Ge segregant at the Al-terminated Rh(111)/α-Al₂O₃(0001) coincidence interface, 1 solute per 0.75 nm², 3:1 surface unit cell match, twist angle 30°, Al₂O₃ strain -2.2% and -2.2%
functional: DFT (PBEsol)
remark: not checked against measurements; an idealized interface, with no sites tried inside the Al2O3; the cell's two interfaces act on each other across the thin layer
segregation energy from a substitutional site in bulk Rh (negative if bound) (most stable site): -0.31 eV

Cu at the Rh/TaN coincidence phase boundary, (111) plane of Rh against the N-terminated (0001) plane of WC-type TaN, 1 solute per 1.00 nm², 16:13 surface unit cell match, twist angle 13.9°, TaN strain 1.5% and 1.5%
functional: RPBE
remark: not checked against measurements; an idealized interface, with no sites tried inside the TaN
segregation energy from a substitutional site in bulk Rh (negative if bound) (most stable site): -0.53 eV

Co at the Σ3 (112)[1-10] symmetric tilt grain boundary in fcc Rh, substituting on the most open Rh site, one solute atom per 0.71 nm²
functional: DFT (r2SCAN)
remark: this method missed its lab check
segregation energy from a substitutional site in bulk Rh (negative if bound): 0.08 eV

Ru at the coincidence-site-lattice interface Rh(111)/bcc Ta(110), most open Rh site substituted, 1 solute/0.75 nm², supercell of 6:5 surface cells, relative rotation 19.5°, strain in Ta -0.4% and -2.4%
functional: DFT (r2SCAN)
remark: not checked against measurements; an idealized interface, with no sites tried inside the Ta
segregation energy from a substitutional site in bulk Rh (negative if bound): 0.23 eV

Pd at the Rh/β-Si₃N₄ coincidence phase boundary, (111) plane of Rh against (0001) plane of β-Si₃N₄, substitutional at the most loosely packed Rh site, 1.56 nm² per solute, 25:3 supercell matching, rotation 30°, in-plane strain in Si₃N₄ of 2% and 2%
functional: DFT (r2SCAN)
remark: not checked against measurements; an idealized interface, with no sites tried inside the Si3N4
segregation energy from a substitutional site in bulk Rh (negative if bound): -0.51 eV

Al at the coincidence interface of Rh(111) with O-terminated α-quartz SiO2(0001), one solute atom per 0.81 nm², matched at 13:4 surface cells, rotated by 13.9°, SiO2 strained by -1.5% and -1.5%
functional: DFT (r2SCAN)
remark: not checked against measurements; an idealized interface, with no sites tried inside the SiO2; may depend strongly on the coverage
segregation energy from a substitutional site in bulk Rh (negative if bound) (most stable site): -2.52 eV